First-principles data

* molybdenum (Mo) in #229, randomly distributed Cr_Mo substitutional defects, defect-to-lattice-site ratio 6.0:100, initial spin moments aligned parallel: DFT-PBEsol mean size of an atom's magnetic moment 0.00 μB, largest size of an atom's magnetic moment 0.01 μB
* cobalt metal (Co) in #194, B atoms randomly occupying interstitial sites, defect-to-lattice-site ratio 12.0:100, initial spin moments aligned parallel: DFT-PBEsol (remark: from only two cells; many defects may have changed form on relaxing; a cell changed shape, which a film might not allow) mean size of an atom's magnetic moment 1.28 μB, largest size of an atom's magnetic moment 1.69 μB